VWPd₄ (No. 123) was studied in GGA-PBEsol, where its E_form equals -0.18 eV atom⁻¹.
Within WC, ordered In₀.₁₂₅Ga₀.₈₇₅Sb (No. 42) (remark: doubtful: it includes the strain energy of another functional's geometry) is found to have an E_form of -0.11 eV atom⁻¹.
ordered Co₃Si₀.₅Ge₁.₅ (No. 8) was studied in MACE-MPA-0 (machine-learned potential), where its E_form equals -0.13 eV atom⁻¹.
Within LDA, ZrMn₆AlSn₅ (No. 187) (remark: doubtful: it includes the strain energy of another functional's geometry) is found to have an E_form of -0.08 eV atom⁻¹.
Within MACE-MPA-0 (machine-learned potential), YScAg4 (Cmmm) is found to have an E_form of -0.31 eV atom⁻¹.
Hf₃Ti₂NbCoSb₂ (No. 38) was studied in r²SCAN, where its E_form equals -0.42 eV atom⁻¹.
Within GGA-PBEsol, Fe₂PdAl₂B₂ (No. 65) is found to have an E_form of -0.57 eV atom⁻¹.
Within RPA@r2SCAN, Al2SiS (I-42d) is found to have an E_form of -0.56 eV atom⁻¹.
Within GGA-PBEsol, NiSbO2 (C2221) is found to have an E_form of -0.83 eV atom⁻¹.
Within r2SCAN+D3(BJ)-ATM, Lu₄Hf₃O₁₂ (No. 2) is found to have an E_form of -3.89 eV atom⁻¹.
Within SevenNet-0 (machine-learned potential), LiCu₄Zn₄ (No. 139) is found to have an E_form of -0.10 eV atom⁻¹.
Within r2SCAN+D3(BJ), Ag₂CdGeS₄ (No. 82) (remark: doubtful: it includes the strain energy of another functional's geometry) is found to have an E_form of -0.47 eV atom⁻¹.